{"compound": "cubic diamond (carbon)", "system": "lanthanum substitutional (LaC)", "method": "DD-RSH-CAM", "distance between La and its nearest neighbor C in the -1 charge state [Å]": 2.03, "La off-site displacement, q = -1 [Å]": 0.05}
{"compound": "4H-carborundum", "system": "lanthanum-for-silicon substitution (LaSi), at the 2a Wyckoff position with 4 C nearest neighbours, average distance 1.88 Å", "method": "r²SCAN", "distance between La and its nearest neighbor C in the +2 charge state [Å]": 2.27, "La off-site displacement, q = +2 [Å]": 0.09, "distance between La and its nearest neighbor C in the 0 charge state [Å]": 2.29, "La off-site displacement, q = 0 [Å]": 0.19, "distance between La and its nearest neighbor C in the -1 charge state [Å]": 2.31, "La off-site displacement, q = -1 [Å]": 0.01}